Q: What does r2SCAN+rVV10 give for a film of fcc Pt (110) on trigonal GeO₂ (10-11), coincidence cell 4?
A: The shortest distance across is 1.98 Å.

Q: What does r2SCAN+rVV10 give for a film of tetragonal CrO₂ (100) on cubic SrSe (100)?
A: The shortest distance across is 2.39 Å and the interface dipole is 1.69 eV.